Computed values

When Al on Si's site next to a vacancy of N in Si2N2O (Cmc21) (in its lowest form at each charge) is calculated with DFT-HSE06 (remark: the supercell may bias an open shell's anisotropy; not checked against measurements), the algebraically smallest eigenvalue of Pij, the elastic dipole tensor, in the -1 charge state with EF at the valence-band edge (positive if the crystal expands) is -5.2 eV, the second-largest principal value of the elastic dipole tensor Pij at q = -1 with the Fermi level at the valence band edge (positive sign for expansion) is 7.0 eV and the largest principal value of the elastic dipole tensor in charge state -1 with the Fermi level at the VBM (positive for lattice expansion) is 14.4 eV.

We ran DD-r2SCAN on an Al_Si-Sc_Si pair in 4H-SiC (lowest-energy structure taken separately for each charge) (remark: not checked against measurements) and found that its algebraically smallest eigenvalue of Pij, the elastic dipole tensor, in the -1 charge state with EF at the valence-band edge (positive if the crystal expands) is 15.4 eV, its second-largest principal value of the elastic dipole tensor Pij at q = -1 with the Fermi level at the valence band edge (positive sign for expansion) is 20.2 eV and its largest principal value of the elastic dipole tensor in charge state -1 with the Fermi level at the VBM (positive for lattice expansion) is 20.9 eV.

We ran DFT-HSE06 on S on C's site next to interstitial H in C (Fd-3m) (in its lowest form at each charge) and found that its algebraically smallest eigenvalue of Pij, the elastic dipole tensor, in the -1 charge state with EF at the valence-band edge (positive if the crystal expands) is 13.7 eV, its second-largest principal value of the elastic dipole tensor Pij at q = -1 with the Fermi level at the valence band edge (positive sign for expansion) is 22.2 eV and its largest principal value of the elastic dipole tensor in charge state -1 with the Fermi level at the VBM (positive for lattice expansion) is 63.1 eV.

When a La_Al-Y_Al pair in alpha-Al2O3 (R-3c) (lowest-energy structure taken separately for each charge) is calculated with DD-r2SCAN (remark: the supercell may bias an open shell's anisotropy; not checked against measurements), the algebraically smallest eigenvalue of Pij, the elastic dipole tensor, in the +2 charge state with EF at the valence-band edge (positive if the crystal expands) is 49.2 eV, the second-largest principal value of the elastic dipole tensor Pij at q = +2 with the Fermi level at the valence band edge (positive sign for expansion) is 52.8 eV and the largest principal value of the elastic dipole tensor in charge state +2 with the Fermi level at the VBM (positive for lattice expansion) is 61.0 eV.

We ran DFT-r2SCAN on a Zr_Ge-Vac_Ge pair in rutile GeO2 (P4_2/mnm) (in the lowest-lying minimum on its diffusion path) (remark: a rival form or path lies close; not checked against measurements) and found that its algebraically smallest eigenvalue of Pij, the elastic dipole tensor, in the -4 charge state with EF at the valence-band edge (positive if the crystal expands) is 21.3 eV, its second-largest principal value of the elastic dipole tensor Pij at q = -4 with the Fermi level at the valence band edge (positive sign for expansion) is 33.6 eV and its largest principal value of the elastic dipole tensor in charge state -4 with the Fermi level at the VBM (positive for lattice expansion) is 36.6 eV.

When Ge_i in rhombohedral AlLaO3 (R-3c) (in the lowest-lying minimum on its diffusion path) is calculated with DFT-HSE06 (remark: rough, as the host's stress is far from linear; depends on the cell's size; a rival form or path lies close; not checked against measurements), the lowest principal value of the force dipole tensor at defect charge q = 0 (positive when it dilates the crystal) is 27.0 eV, the median of the three elastic dipole tensor eigenvalues for the defect with charge 0 (positive when the crystal tends to expand) is 32.5 eV and the maximum eigenvalue of the elastic dipole tensor Pij for q = 0 (positive = expansive) is 41.5 eV.

When a N_O-Vac_O pair in hafnon (HfSiO4) (lowest-energy structure taken separately for each charge) is calculated with DFT-HSE06 (remark: not checked against measurements), the algebraically smallest eigenvalue of Pij, the elastic dipole tensor, in the +1 charge state with EF at the valence-band edge (positive if the crystal expands) is -2.1 eV, the second-largest principal value of the elastic dipole tensor Pij at q = +1 with the Fermi level at the valence band edge (positive sign for expansion) is 1.7 eV and the largest principal value of the elastic dipole tensor in charge state +1 with the Fermi level at the VBM (positive for lattice expansion) is 11.6 eV.

When a Ca_Hf-N_O pair in monoclinic HfO2 (lowest-energy structure taken separately for each charge) is calculated with DD-r2SCAN (remark: the supercell may bias an open shell's anisotropy; not checked against measurements), the algebraically smallest eigenvalue of Pij, the elastic dipole tensor, in the +1 charge state with EF at the valence-band edge (positive if the crystal expands) is 9.5 eV, the second-largest principal value of the elastic dipole tensor Pij at q = +1 with the Fermi level at the valence band edge (positive sign for expansion) is 14.9 eV and the largest principal value of the elastic dipole tensor in charge state +1 with the Fermi level at the VBM (positive for lattice expansion) is 18.6 eV.

When a Si_Y-Vac_Y pair in cubic Y2O3 (lowest-energy structure taken separately for each charge) is calculated with DFT-r2SCAN (remark: not checked against measurements), the algebraically smallest eigenvalue of Pij, the elastic dipole tensor, in the -2 charge state with EF at the valence-band edge (positive if the crystal expands) is -8.9 eV, the second-largest principal value of the elastic dipole tensor Pij at q = -2 with the Fermi level at the valence band edge (positive sign for expansion) is -1.4 eV and the largest principal value of the elastic dipole tensor in charge state -2 with the Fermi level at the VBM (positive for lattice expansion) is 0.3 eV.

When a Sc_Hf-Ta_Hf pair in ordered Hf0.5Zr0.5O2 (Pc) (ordered phase of the alloy, minimum-energy defect configuration at each q) is calculated with DFT-r2SCAN (remark: the supercell may bias an open shell's anisotropy; not checked against measurements), the algebraically smallest eigenvalue of Pij, the elastic dipole tensor, in the -1 charge state with EF at the valence-band edge (positive if the crystal expands) is -3.6 eV, the second-largest principal value of the elastic dipole tensor Pij at q = -1 with the Fermi level at the valence band edge (positive sign for expansion) is 0.5 eV and the largest principal value of the elastic dipole tensor in charge state -1 with the Fermi level at the VBM (positive for lattice expansion) is 1.1 eV.

When In on Si's site next to Te on Si's site in diamond cubic Si (Fd-3m) (in its lowest form at each charge) is calculated with DFT-HSE06, the algebraically smallest eigenvalue of Pij, the elastic dipole tensor, in the +1 charge state with EF at the valence-band edge (positive if the crystal expands) is 13.4 eV, the second-largest principal value of the elastic dipole tensor Pij at q = +1 with the Fermi level at the valence band edge (positive sign for expansion) is 15.2 eV and the largest principal value of the elastic dipole tensor in charge state +1 with the Fermi level at the VBM (positive for lattice expansion) is 15.2 eV.

When a S_O-S_O pair in alpha-quartz SiO2 (lowest-energy structure taken separately for each charge) is calculated with DFT-HSE06 (remark: not checked against measurements), the lowest principal value of the force dipole tensor at defect charge q = 0 (positive when it dilates the crystal) is 4.2 eV, the median of the three elastic dipole tensor eigenvalues for the defect with charge 0 (positive when the crystal tends to expand) is 6.7 eV and the maximum eigenvalue of the elastic dipole tensor Pij for q = 0 (positive = expansive) is 12.3 eV.

When Ga on In's site next to a vacancy of In in bixbyite In2O3 (Ia-3) (in its lowest form at each charge) is calculated with DFT-HSE06 (remark: not checked against measurements), the algebraically smallest eigenvalue of Pij, the elastic dipole tensor, in the -1 charge state with EF at the valence-band edge (positive if the crystal expands) is -14.4 eV, the second-largest principal value of the elastic dipole tensor Pij at q = -1 with the Fermi level at the valence band edge (positive sign for expansion) is -6.6 eV and the largest principal value of the elastic dipole tensor in charge state -1 with the Fermi level at the VBM (positive for lattice expansion) is -3.6 eV.

We ran DFT-r2SCAN on interstitial Al in cubic Sc2O3 (Ia-3) (in the lowest form on its migration path) (remark: a rival form or path lies close; not checked against measurements) and found that its algebraically smallest eigenvalue of Pij, the elastic dipole tensor, in the +3 charge state with EF at the valence-band edge (positive if the crystal expands) is 16.5 eV, its second-largest principal value of the elastic dipole tensor Pij at q = +3 with the Fermi level at the valence band edge (positive sign for expansion) is 17.9 eV and its largest principal value of the elastic dipole tensor in charge state +3 with the Fermi level at the VBM (positive for lattice expansion) is 21.1 eV.

When an In_Ga-Ga_i pair in alpha-GaN (lowest-energy structure taken separately for each charge) is calculated with DFT-r2SCAN (remark: not checked against measurements), the algebraically smallest eigenvalue of Pij, the elastic dipole tensor, in the +1 charge state with EF at the valence-band edge (positive if the crystal expands) is 23.2 eV, the second-largest principal value of the elastic dipole tensor Pij at q = +1 with the Fermi level at the valence band edge (positive sign for expansion) is 30.8 eV and the largest principal value of the elastic dipole tensor in charge state +1 with the Fermi level at the VBM (positive for lattice expansion) is 45.9 eV.

When a Zn_Cu-Zn_Cu pair in cuprite Cu2O (lowest-energy structure taken separately for each charge) is calculated with DFT-HSE06 (remark: not checked against measurements), the lowest principal value of the force dipole tensor at defect charge q = 0 (positive when it dilates the crystal) is 3.2 eV, the median of the three elastic dipole tensor eigenvalues for the defect with charge 0 (positive when the crystal tends to expand) is 3.5 eV and the maximum eigenvalue of the elastic dipole tensor Pij for q = 0 (positive = expansive) is 6.1 eV.